Simulation summary

Dion–Jacobson layered perovskite CsSr<sub>2</sub>Nb<sub>3</sub>O<sub>10</sub>, neutral Sr-site vacancy, cell size N<sub>atoms</sub> = 32 | DFT-r2SCAN | mean outward relaxation of the nearest neighbours around the defect 0.069 angstrom | maximum atomic displacement in the host lattice 0.139 angstrom